Calculated properties

At the DFT (r2SCAN) level, YNiBi2 (P4/nmm) shows a plasma frequency ωp of 4.36 eV, an rms electron group velocity at EF of 5.62 ×10⁵ m/s, a λ × ρ0 of 16.5 ×10⁻¹⁶ Ω m², a minimum plasma energy ħω_p of 2.71 eV, a ħω_p (max) of 4.99 eV and a resistivity × MFP along the best axis of 13.0 ×10⁻¹⁶ Ω m².
According to DFT (r2SCAN), Ti6NiGe2 (P-62m) has a plasma frequency ωp of 1.49 eV, an rms electron group velocity at EF of 1.51 ×10⁵ m/s, a λ × ρ0 of 38.7 ×10⁻¹⁶ Ω m², a minimum plasma energy ħω_p of 1.32 eV, a ħω_p (max) of 1.78 eV and a resistivity × MFP along the best axis of 26.7 ×10⁻¹⁶ Ω m².
At the r2SCAN+U level, Cu3ZnFe4O12 (Im-3) shows a plasma frequency ωp of 0.99 eV, an rms electron group velocity at EF of 2.22 ×10⁵ m/s, a λ × ρ0 of 113 ×10⁻¹⁶ Ω m² and a current spin polarisation P of 100 %.
According to DFT (r2SCAN), CaZr2S4 (Cmcm) has a plasma frequency ωp of 2.32 eV, an rms electron group velocity at EF of 3.51 ×10⁵ m/s, a λ × ρ0 of 34.7 ×10⁻¹⁶ Ω m², a minimum plasma energy ħω_p of 1.46 eV, a ħω_p (max) of 3.24 eV and a resistivity × MFP along the best axis of 20.4 ×10⁻¹⁶ Ω m².